Simulation summary

* cubic CuAl [Pm-3m]: EAM (force field) elastic constant C11 53.42 GPa, elastic constant C12 78.81 GPa, elastic constant C44 46.53 GPa
* tetragonal LiBiO2 [P4mm]: SevenNet-l3i5+D3(BJ) (machine-learned potential) (remark: doubtful: the cell is unstable against strain in DFT) elastic constant C11 116.8 GPa, elastic constant C12 135.6 GPa, elastic constant C13 8.51 GPa, elastic constant C33 56.23 GPa, elastic constant C44 4.74 GPa
* NaCl-type VH: DFT-r2SCAN (remark: doubtful: the cell is unstable against strain in DFT) elastic constant C11 110.7 GPa, elastic constant C12 262.8 GPa, elastic constant C44 -110.8 GPa
* trigonal SnZnO2 [P3m1]: MACE-MPA-0 (machine-learned potential) (remark: doubtful: it relaxed to a cell whose proportions differ from the given one's by over 8%) elastic constant C11 122.8 GPa, elastic constant C12 60.92 GPa, elastic constant C13 4.94 GPa, elastic constant C33 22.31 GPa, elastic constant C44 -3.87 GPa
* trigonal Sn2SbI [P3m1]: DFT-PBEsol (remark: doubtful) elastic constant C11 31.52 GPa, elastic constant C12 21.71 GPa, elastic constant C13 11.33 GPa, elastic constant C33 20.94 GPa, elastic constant C44 -3.75 GPa
* cubic NiPt [Pm-3m], at 1.5 GPa: SevenNet-0 (machine-learned potential) elastic constant C11 177.2 GPa, elastic constant C12 235.8 GPa, elastic constant C44 77.62 GPa
* rhombohedral LiAlO2 [R-3m]: rigid-ion Morse (force field) (remark: doubtful: the cell is unstable against strain in DFT) elastic constant C11 284.5 GPa, elastic constant C12 104.9 GPa, elastic constant C13 34.18 GPa, elastic constant C33 567.5 GPa, elastic constant C44 -26.65 GPa
* trigonal AsAlN2 [P3m1]: PET-OMat-S (machine-learned potential) elastic constant C11 262.4 GPa, elastic constant C12 136.5 GPa, elastic constant C13 23.83 GPa, elastic constant C33 73.76 GPa, elastic constant C44 -7.84 GPa